Simulation summary

Compound	System	Functional	Remark	¹⁷O quadrupole coupling C_Q (eQV_zz/h) [MHz]	Quadrupolar asymmetry
InGaZnO₄ with an amorphous structure	O atom (bonded to 1 In and 2 Ga; 3.23 Å from the defect) at an O vacancy holding two H (charge +2; as one H on metal and a hydroxyl; the missing O was bonded to 3 In and 1 Zn; nearest metals In at 1.8 Å, Zn at 2.0 Å, In at 2.4 Å, In at 2.6 Å and Ga at 3.5 Å)	r2SCAN meta-GGA	such values missed their lab check; a learned potential made the glass; includes a lasting rearrangement of the glass	4.11	0.33